Simulation summary

S3 Sr1 (space group P4̄2₁m), Br_S defect, site 4e at 0.18 0.68 0.47, in the growth that favours it most by r2SCAN with HSE06 band edges => formation energy with Fermi level at valence band top (charge +1) 0.52 eV, formation energy with Fermi level at valence band top (charge 0) 1.29 eV, formation energy with Fermi level at valence band top (charge -1) 2.69 eV
Ca1 F4 Sr1 (space group R3̄m), V_Sr defect, in the growth that favours it most by r2SCAN with HSE06 band edges (remark: further charges may be stable) => formation energy with Fermi level at valence band top (charge +1) 3.10 eV, formation energy with Fermi level at valence band top (charge 0) 4.19 eV, formation energy with Fermi level at valence band top (charge -1) 5.76 eV, formation energy with Fermi level at valence band top (charge -2) 7.62 eV
Ag1 Cu2 Nb1 Se4 (space group P4̄2m), Gd_Ag defect, in the growth that favours it most by r2SCAN+rVV10 with HSE06 band edges => formation energy with Fermi level at valence band top (charge +1) 2.15 eV, formation energy with Fermi level at valence band top (charge 0) 3.47 eV, formation energy with Fermi level at valence band top (charge -1) 5.34 eV
orthorhombic PrBO₃, Be_B defect, in the growth that favours it most by r2SCAN with HSE06 band edges => formation energy with Fermi level at valence band top (charge +1) 1.65 eV, formation energy with Fermi level at valence band top (charge 0) 1.86 eV, formation energy with Fermi level at valence band top (charge -1) 3.19 eV